{"formula": "HfO2", "sg": "Pca21", "case": "Al on Hf's site next to Ta on Hf's site, charge +1, spin 1/2, about C1 symmetry, nucleus: Hf with 7 O at 2.04 to 2.26 Å, 3.68 Å from the atom with the most spin", "xc": "r2SCAN on HSE06 geometries", "remark": "the electron may be partly the host's own", "local spin population from Voronoi analysis [electrons]": -0.001}